First-principles data

compound  space group  system  theory  remark  result  measured
BaSrIn₂O₅  Cc  uniaxial [100] strain of +1.5%  PBEsol+D3  doubtful  hole eff. mass (directional harmonic avg.) 0.777 m_e  -
MgZnO₂  Cm  uniaxial [010] strain of +2.4%  GGA-PBE  -  hole eff. mass (directional harmonic avg.) 0.926 m_e  -
YAl2GaN4  I4/mmm  -  GGA-PBEsol  -  hole eff. mass (directional harmonic avg.) 0.431 m_e  -
WMoTe₄  P6̄m2  -  rev-vdW-DF2  doubtful  hole eff. mass (directional harmonic avg.) 1.429 m_e  -
4H-SiC  P6₃mc  uniaxial [11̄00] strain of +2.4%, laterally clamped  GGA-PBEsol  -  hole eff. mass (directional harmonic avg.) 0.580 m_e; strain energy 8.313 meV per atom; tension-positive uniaxial stress 11.34 GPa  unstrained SiC (4H, P63mc): hole mass = 1 m_e (300 K)
HfSiC₂  P6₃mc  -  GGA-PBE  -  hole eff. mass (directional harmonic avg.) 0.414 m_e  -
Li₄YTaO₆  C2  uniaxial [100] strain of +2.4%  revPBE  -  hole eff. mass (directional harmonic avg.) 1.703 m_e  -
orthorhombic ZnGeN2  Pna21  -2% biaxial strain in the (001) plane  PBE+D3  -  hole eff. mass (directional harmonic avg.) 0.480 m_e; strain energy 11.23 meV per atom; average in-plane stress (σxx + σyy)/2 (tensile > 0) -7.915 GPa  -
Al2AsSb  F-43m  -  GGA-PBEsol  -  hole eff. mass (directional harmonic avg.) 0.185 m_e; Voigt–Reuss–Hill shear modulus 32.92 GPa; E_VRH 83.67 GPa; highest Gamma-point phonon wavenumber of the calculated cell 361.7 cm^-1; energy difference ΔE with respect to the P4̄m2 ordered configuration 6.870 meV per atom  -
SF₄  P2₁2₁2₁  -  DFT-LDA  -  hole eff. mass (directional harmonic avg.) 3.818 m_e  -
Zn₅S₄Se  I4̄m2  under biaxial strain of -2.4% in the (001) plane  mBJ  doubtful  hole eff. mass (directional harmonic avg.) 0.570 m_e  -
AlIn₃P₄  P4̄3m  uniaxial [110] strain of +2%  optB88-vdW  -  hole eff. mass (directional harmonic avg.) 0.218 m_e  -
Al4AsSb3  R3m  -  GGA-PBEsol  -  hole eff. mass (directional harmonic avg.) 0.180 m_e; Voigt–Reuss–Hill shear modulus 30.36 GPa; E_VRH 77.31 GPa; single-crystal elastic constant C11 101.8 GPa; single-crystal elastic constant C12 35.93 GPa  -
Pb₂HfZrO₆  P4/mmm  -  GGA-PBE  doubtful  hole eff. mass (directional harmonic avg.) 0.453 m_e  -
CdZn3S3Se  P3m1  -  GGA-PBEsol  -  hole eff. mass (directional harmonic avg.) 0.339 m_e; Voigt–Reuss–Hill shear modulus 26.13 GPa; E_VRH 69.62 GPa; single-crystal elastic constant C11 104.3 GPa; single-crystal elastic constant C12 52.83 GPa  -
PbCdGeSe₄  I4̄  -  GLLB-SC  -  hole eff. mass (directional harmonic avg.) 0.738 m_e  -
MgNiO₂  C2/m  -  r2SCAN+rVV10  not the ground state  hole eff. mass (directional harmonic avg.) 1.850 m_e; highest spin magnetic moment among all atomic sites 1.658 Bohr magnetons  -
PbSnZr2O6  P4/mmm  -  GGA-PBE  doubtful  hole eff. mass (directional harmonic avg.) 0.436 m_e  -
Na₄SSe  P4/mmm  under biaxial strain of -1% in the (001) plane  DFT-LDA  doubtful  hole eff. mass (directional harmonic avg.) 0.746 m_e  -
K₂CuCl₄  P4/mmm  constrained to the K₂PdCl₄ lattice  r²SCAN  doubtful  hole eff. mass (directional harmonic avg.) 1.905 m_e  -
K₅ClBr₄  I4/mmm  -  GGA-PBE  -  hole eff. mass (directional harmonic avg.) 1.701 m_e  -
Si3CO8  C2  -0.75% biaxial strain in the (001) plane  PBE+D3  -  hole eff. mass (directional harmonic avg.) 2.159 m_e  -
Pb7S4Se3  R3m  -  DFT-LDA  doubtful: the gap is so narrow that the bands may be inverted  hole eff. mass (directional harmonic avg.) 0.089 m_e  -
Li₂NiH₄  I4/mmm  constrained to the Li₂PdH₄ lattice  DFT-LDA  -  hole eff. mass (directional harmonic avg.) 2.510 m_e  -
α-PbO  P4/nmm  under biaxial strain of +1.5% in the (001) plane  rev-vdW-DF2  doubtful  hole eff. mass (directional harmonic avg.) 2.671 m_e  -
Zr₃Ge₃N₈  R3  under biaxial strain of +1% in the (0001) plane  GLLB-SC  doubtful  hole eff. mass (directional harmonic avg.) 2.671 m_e  -
SnBr2  Pnma  on the lattice of SnCl2  rev-vdW-DF2  doubtful  hole eff. mass (directional harmonic avg.) 1.887 m_e  -
Cu2InAlO4  C2/m  -  GGA-PBEsol  doubtful  hole eff. mass (directional harmonic avg.) 2.736 m_e  -
Sc₅In₂N₇  I4/mmm  -  RPBE  doubtful: the gap is so narrow that the bands may be inverted  hole eff. mass (directional harmonic avg.) 0.377 m_e  -
GeTi₃O₈  R3m  -  GFN1-xTB (tight binding)  doubtful  hole eff. mass (directional harmonic avg.) 2.326 m_e  -
MgCdTe2  P3m1  +1.5% biaxial strain in the (0001) plane  r²SCAN  -  hole eff. mass (directional harmonic avg.) 0.333 m_e  -
GaAlAs₂  P3m1  -  GGA-PBEsol  -  hole eff. mass (directional harmonic avg.) 0.164 m_e  -